DFT results

Formula; System; Theory; Remark; Transition-state energy (relative to the separated reactants) [eV]; Activation barrier (from the adsorbed state) [eV]; Reaction energy (from the separated reactants to the adsorbed products) [eV]; Reaction energy (from the separated reactants to the separated products) [eV]
amorphous SiO2 with 4.1 OH per nm²; "reaction O-H* + MoO2Cl2 → O-MoO2Cl* + HCl at a full inhibitor layer of acetylacetone (enol) (bound by Hacac → C5H7O2* + H*; 0.7 per nm²), 1.45 nm² cell"; r2SCAN+rVV10; "not checked against measurements; one patch of a glass that a learned potential made; the slab has a lower form"; -0.33; 0.60; -0.79; -0.25